compound	system	functional	remark	activation barrier relative to the adsorbed reactant [eV]
*BHOC(CF3)(CHC(CF3)(O)) dissociation to *hfac + *BH on Rh(100)	hfac: hexafluoroacetylacetonate	r2SCAN+rVV10//rev-vdW-DF2	the same calculation in rev-vdW-DF2 missed its lab check; further bonds break past the saddle	0.72